DFT results

Within SCAN+rVV10, In2Te (R-3m) (at 2 GPa) is found to have a calculated bandgap of 0.00 eV.

Within optB88-vdW, Ru₂RhAg (Pmmm) is found to have a formation energy of 0.38 eV atom⁻¹.

Within PET-MAD-S 1.6 (machine-learned potential), GaAl₂P₃ (P3m1) (at 0.5 GPa) is found to have an average lattice thermal conductivity at 300 K of 51.97 W/(m·K), a phonon thermal conductivity perpendicular to the c-axis at 300 K of 59.07 W/(m·K), a phonon thermal conductivity along the c-axis at 300 K of 37.78 W/(m·K) and an average κL at 300 K (isotopically pure) of 53.22 W/(m·K).

V4Cr (I4/m) was studied in DFT (PBEsol), where its lowest q = 0 optical phonon frequency ν_opt (minus sign if imaginary) equals 206.1 1/cm.

Within DFT (PBEsol), HfMoN (P4/nmm) is found to have a density of states within about 0.2 eV of the Fermi energy of 0.404 states/eV per atom, a shear modulus (VRH average) of 152.8 GPa, a Young's modulus E in the Hill approximation of 386.1 GPa, an elastic stiffness constant C11 of 493.2 GPa, an elastic stiffness constant C12 of 157.1 GPa and an elastic stiffness constant C13 of 165.4 GPa.

In2GaAl3Sb6 (C222) was studied in BEEF-vdW, where its calculated bandgap equals 0.52 eV.

BeZn₃SeTe₃ (Amm2) was studied in r2SCAN meta-GGA, where its reciprocal of the direction-averaged inverse hole effective mass equals 0.271 m_0.

Within r2SCAN meta-GGA, monoclinic CaGe₂O₅ (remark: without LO-TO splitting) is found to have a highest optical phonon frequency at Γ of 876 1/cm.